First-principles data

Formula & Case & Theory & Remark & ⁷¹Ga quadrupole coupling constant (C_Q) [MHz] \\
\hline
amorphous InGaZnO₄ quenched at 270 K/ps & Ga atom (bonded to 4 O; 3.69 Å from the defect) at interstitial H (charge -1; as H on metal; nearest metals Zn at 1.6 Å, Zn at 1.8 Å, In at 2.7 Å, Zn at 3.2 Å and Zn at 3.6 Å) & LAK on r²SCAN geometries & such values missed their lab check; a learned potential made the glass; the structure isn't a minimum in HSE06; usually not the lowest form at this charge & 17.8 \\